Computed values

Q: What does r²SCAN give for NiCa2Si3 (space group Fmmm, No. 69) (remark: metallic, and in good metals electrons carry most of the heat)?
A: The κel at 300 K from the Wiedemann–Franz relation is 27 W m-1 K-1, the bulk/shear modulus ratio is 1.47, the speed of sound (longitudinal) is 6.86 km s⁻¹, the shear wave velocity is 4.09 km s⁻¹, the mean sound velocity vm is 4.53 km s⁻¹, the Debye temp. is 498 K and the minimum lattice thermal conductivity is 1.1 W m-1 K-1.